With BEEF-vdW, we obtain for substitutional tin in face-centered cubic Rh (1/27 substitution) a density of states within about 0.4 eV of the Fermi level of 1.471 states/eV per atom.